Calculated properties

* orthorhombic antimony trisulfide, interstitial Pd (Pd_i): HSE (remark: a lower state may be missing; less sure for a partly filled d or f shell; this method missed its lab check) E(+2/0) - E_VBM 0.75 eV, E_CBM - E(+2/0) 1.09 eV, E(0/-2) - E_VBM 1.21 eV, E_CBM - E(0/-2) 0.63 eV
* rutile (titanium dioxide), Re dopant on a Ti site (Re_Ti): DD-RSH-CAM (remark: spin-orbit coupling matters here, and is left out; less sure for a partly filled d or f shell; a charge may not be stable) E(+2/+1) - E_VBM 2.42 eV, E_CBM - E(+2/+1) 1.70 eV
* V_O–2F complex near the a-HfO2/a-SiO2 interface in model 2, d_int = 1.0 Å (in a-HfO2, from interface #1): HSE (remark: one site in one model; shallow levels aren't counted) stable charge state across the a-HfO2 band gap 0.00 e
* amorphous In-Ga-Zn oxide (In:Ga:Zn = 3:2:1), In atom (with a share of the trapped electrons; neighbours O at 2.17, 2.18, 2.18 and 2.33 Å; nearest metal Ga at 2.68 Å; 1.81 Å from the defect) at an O vacancy (charge 0; the missing O was bonded to 1 In, 2 Ga and 1 Zn; nearest metals Ga at 1.8 Å, In at 1.8 Å, Zn at 2.5 Å, Ga at 2.5 Å and Ga at 3.5 Å): HSE06 on r2SCAN geometries (remark: such values missed their lab check, which had only other elements; a learned potential made the glass) ¹¹⁵In quadrupolar coupling constant C_Q -235 MHz, asymmetry parameter η of the electric field gradient tensor 0.31
* Si0.5Ge0.5(100)-(2×1), with one Cl on each dimer atom, recoil ejection of SiCl from the surface, kick 25° from the outward normal at a random open azimuth to the group SiCl as a whole, which has 3 Si-Ge bonds to the surface and whose Si lies 2.03 Å below the highest atom, 1.22 nm² cell at 0 K, one trajectory after a recoil of 7.851 eV: r2SCAN molecular dynamics max. SiCl restoring force 3.97 eV/Å, vertical displacement of SiCl at maximum force 0.970 Å, polar emission angle of SiCl on clearing the surface 48 degrees, in-plane translational energy of SiCl on leaving the surface 0.70 eV, internal kinetic energy of SiCl at the moment of escape 0.22 eV, substrate kinetic energy as SiCl escapes from the surface 0.62 eV
* amorphous In-Zn oxide (In:Zn = 1:3), O atom (bonded to 1 In and 3 Zn; 3.21 Å from the defect) at interstitial H (charge -1; as H on metal; nearest metals In at 1.8 Å, Zn at 2.5 Å, Zn at 2.6 Å, Zn at 2.7 Å and Zn at 3.2 Å): r²SCAN (remark: not checked against measurements; a learned potential made the glass; usually not the lowest form at this charge; without the cell's charged background, about 0.2 eV higher per unit of positive charge; with the core hole its sign may differ) O 1s binding energy shift in the initial-state approximation, relative to the O mean in the pristine film 0.19 eV, defect-induced initial-state shift in the O 1s binding energy of the same atom -0.03 eV
* silicon, In–Co complex (In_Si–Co_i), charge 0, spin 1, about C3v symmetry, nucleus: In with 4 Si at 2.47 to 2.59 Å and 1 Co at 2.57 Å, part of the defect, 2.57 Å from the atom with the most spin: DD-PBE0 on HSE06 geometries (remark: the isotropic part lacks core polarization) isotropic hyperfine coupling constant a_iso for ¹¹⁵In -16.4 MHz, ¹¹⁵In anisotropic HF coupling A_aniso (A∥ = A_iso + 2A_aniso) -13.1 MHz
* gas-phase insertion Pt(CH3)3Cp + SiHCl → Pt(SiHClCH3)(CH3)2Cp: transition-state theory with Eckart tunneling on PBE0-D3(BJ)//ωB97X-D3(BJ) (remark: the same calculation in ωB97M-V missed its lab check on rates; may be far slower at low pressure; another path may be far faster) common logarithm of the high-pressure limiting rate coefficient in cm³ molecule⁻¹ s⁻¹ at 100 °C -16.5, common logarithm of the high-pressure limiting rate coefficient in cm³ molecule⁻¹ s⁻¹ at 200 °C -16.4, common logarithm of the high-pressure limiting rate coefficient in cm³ molecule⁻¹ s⁻¹ at 300 °C -16.2, common logarithm of the high-pressure limiting rate coefficient in cm³ molecule⁻¹ s⁻¹ at 400 °C -16.1
* a-In-Ga-O (cation ratio In:Ga = 2:1), O atom (bonded to 4 In; 3.71 Å from the defect) at an O vacancy holding two H (charge +2; as one H on metal and a hydroxyl; the missing O was bonded to 1 In and 2 Ga; nearest metals Ga at 2.0 Å, Ga at 2.1 Å, In at 2.4 Å, In at 3.0 Å and Ga at 3.7 Å): r²SCAN (remark: not checked against measurements; a learned potential made the glass; without the cell's charged background, about 0.2 eV higher per unit of positive charge; with the core hole its sign may differ) O 1s binding energy shift in the initial-state approximation, relative to the O mean in the pristine film 0.10 eV, defect-induced initial-state shift in the O 1s binding energy of the same atom 0.12 eV
* dissociation of adsorbed SiH3CH3 into adsorbed CH3 and SiH3 on the Si-terminated Mo3Si(110) surface precovered with 8.9 silicon atoms per nm², lateral cell area: 1.35 nm²: RPBE//rev-vdW-DF2 (remark: the surface itself rearranges) E_a of the reverse step, with the products adsorbed apart as the reference 2.58 eV, transition-state energy relative to the gas-phase reactant 1.82 eV
* antipolar orthorhombic (Pbca) Hf0.5Zr0.5O2 doped with 6.25 cat.% Tb, charge-compensated by oxygen vacancies on 1.56% of the O sites, fully relaxed, single Hf15Zr15Tb2O63 SQS: r2SCAN+rVV10 (remark: not checked against measurements) total energy difference with respect to the polar Pca2_1 polymorph -12.5 meV per formula unit
* hydroxylated α-cristobalite SiO2(101) (single silanols, 4.9 OH/nm²), Mn atom (in HMnO; bonded to O, and to 2 O of the surface) of the adsorbed product of the step O-Mn(EtCp)* + H2O → O-Mn(OH)* + EtCpH (earlier: Mn(EtCp)2 binds at O-H and loses EtCp as EtCpH), 0.61 nm⁻² coverage: r2SCAN on r2SCAN+rVV10 geometries (remark: the product may have lower forms) ground-state Bader charge of Mn 1.46 e, ground-state local spin moment of Mn 4.26 Bohr magnetons
* gas-phase reaction InF3 + CH3SH → In(CH3S)F2 + HF: CCSD(T)//ωB97X-D3(BJ) Δ_rH(298 K) -49.3 kJ/mol
* aqueous cleavage of the Si-O bond of Si(OSi(OH)3)F2-OSi(OH)3 (a cluster model of SiO2) by HF2⁻, 3 additional explicit water molecules, 1 M etchant, associative mechanism: r2SCAN-D4/SMD//B3LYP-D4 (remark: this method missed its lab check) fourth transition-state free energy with respect to infinitely separated reactants (silicon–oxygen bond cleavage, 25 °C) -9.9 kJ/mol, ΔG(separated reactants → product complex) at 25 °C -33.4 kJ/mol
* AlNi2Lu2 (Immm): r²SCAN (remark: not checked against measurements) electron-phonon coupling parameter 0.295, transport electron-phonon coupling constant λ_tr along a 0.293, λ_tr along the b axis 0.308, transport EPC constant λ_tr (c axis) 0.334, logarithmic mean phonon energy, ω_log 14.9 meV
* GaF3(01-12) at its fivefold site, reaction Ga* + 3 F* + 2 PEt3(g) → Ga vacancy + GaF3(PEt3)2(g) at a top Ga atom (originally bonded to 5 F), 2.01 nm² cell: RPBE//r2SCAN+rVV10 (remark: not checked against measurements) overall reaction energy per atom removed 0.60 eV